{"compound": "AgAlSnS4", "space_group": "Imma", "method": "r²SCAN + SOC", "remark": "The undoped crystal's own electrons and holes change the coefficient by 10 μV/K or more up to 10¹⁹ per cm³ at 900 K, and the second set's often at heavier doping and lower temperature too. Those values hang on the gap, and on giving electrons and holes the same relaxation time. r2SCAN usually makes a gap too narrow. HSE06 gives these bands a gap of 1.41 eV", "undoped Seebeck coefficient with scattering by density of states (600 K) [μV/K]": -680, "undoped Seebeck coefficient with scattering by density of states (900 K) [μV/K]": -434}
{"compound": "CaHf(AsO4)2", "space_group": "I-4m2", "method": "r2SCAN meta-GGA", "isochoric specific heat at 298 K [J/(g K)]": 0.436}
{"compound": "BaYCuTe3", "space_group": "Cmcm", "system": "n-type conduction", "method": "r²SCAN + SOC", "remark": "The undoped crystal's own electrons and holes change the coefficient by 10 μV/K or more up to 10¹⁸ per cm³ at 600 K and up to 10¹⁹ at 900 K, and the second set's often at heavier doping and lower temperature too. Those values hang on the gap, and on giving electrons and holes the same relaxation time. r2SCAN usually makes a gap too narrow. HSE06 gives these bands a gap of 0.90 eV", "Seebeck coefficient at 600 K (doping 1e+18 per cm³) [μV/K]": -497, "Seebeck coefficient at 600 K (doping 1e+19 per cm³) [μV/K]": -315, "Seebeck coefficient at 600 K (doping 1e+20 per cm³) [μV/K]": -137}
{"compound": "Y4Te3S4", "space_group": "C2/m", "system": "hole-type charge carriers", "method": "r²SCAN + SOC", "highest power factor over relaxation time (300 K) [×10¹⁰ W/(m K² s)]": 14, "highest power factor over relaxation time (600 K) [×10¹⁰ W/(m K² s)]": 19, "highest power factor over relaxation time (900 K) [×10¹⁰ W/(m K² s)]": 19}
{"compound": "Y5ScN6", "space_group": "C2/m", "system": "hole-type charge carriers", "method": "r²SCAN + SOC", "remark": "The undoped crystal's own electrons and holes change the coefficient by 10 μV/K or more up to 10¹⁸ per cm³ at 600 K and up to 10¹⁹ at 900 K, and the second set's often at heavier doping and lower temperature too. Those values, of which some even have their sign reversed, hang on the gap, and on giving electrons and holes the same relaxation time. r2SCAN usually makes a gap too narrow. HSE06 gives these bands a gap of 1.05 eV", "Seebeck coefficient at 300 K (doping 1e+18 per cm³) [μV/K]": 506, "Seebeck coefficient at 300 K (doping 1e+19 per cm³) [μV/K]": 313, "Seebeck coefficient at 300 K (doping 1e+20 per cm³) [μV/K]": 146, "Seebeck coefficient at 300 K (doping 1e+21 per cm³) [μV/K]": 43}
{"compound": "Cu2Ga2TeSe3", "space_group": "C2", "method": "HSE06 + SOC", "undoped conductivity over relaxation time (900 K) [×10¹⁸ per Ω m s]": 0.0022}
{"compound": "Mg3Ru2", "space_group": "P4132", "method": "r2SCAN meta-GGA", "resistivity rise at 300 K [% per K]": 0.37, "resistivity at 77 K [μΩ cm]": 8.3, "resistivity of 8nm wire along best of three axes at 300 K [μΩ cm]": 85, "current weighted mean free path at 300 K [nm]": 5.9, "Drude lifetime at 300 K [fs]": 17, "electronic thermal conductivity by Wiedemann Franz at 300 K [W/(m K)]": 12}
{"compound": "BaPtGeO6", "space_group": "P312", "method": "r2SCAN meta-GGA", "rms displacement along one axis at 0 K (Ba) [Å]": 0.040, "rms displacement along one axis at 0 K (Pt) [Å]": 0.028, "rms displacement along one axis at 0 K (Ge) [Å]": 0.037, "rms displacement along one axis at 0 K (O) [Å]": 0.057}